DFT results

- barium strontium calcium oxide Ba2SrCaO4 (P4/mmm): rSCAN (remark: doubtful: the cell and its end members may not have kept one structure) energy of mixing from Sr3CaO4 and Ba3CaO4 in the Pm-3m structure 32.19 meV/atom